At the r2SCAN level, an O atom (bonded to 3 Ga; 3.00 Å from the defect) at an O vacancy with one H 2.4 Å away (charge -1; as H on metal; the missing O was bonded to 2 Ga and 1 Zn; the metals nearest to the vacant site are Ga at 1.5 Å, Zn at 1.7 Å, Ga at 2.1 Å, Ga at 2.6 Å and Ga at 2.9 Å) in amorphous Ga-Zn oxide (Ga:Zn = 5:1) (remark: not checked against measurements; a learned potential made the glass; metals trap two of the electrons; without the cell's charged background, about 0.2 eV higher per unit of positive charge; with the core hole its sign may differ) shows an initial-state chemical shift of the O 1s binding energy from its mean in the defect-free film of -0.02 eV and an O 1s binding energy shift in the initial-state approximation, relative to the same atom without the defect of 0.09 eV.